When an ordered monolayer of the thiol C6HF5S (R-SH → RS* + ½ H2, R = pentafluorophenyl) on bare Ir(111) (3.14 molecules per nm², 2 per cell) is calculated with BEEF-vdW on rev-vdW-DF2 geometries (remark: this kind of calculation missed its lab check; such changes were mostly too negative; a ring has leant over, and binds through its carbons), the change in work function on coating is -0.19 eV.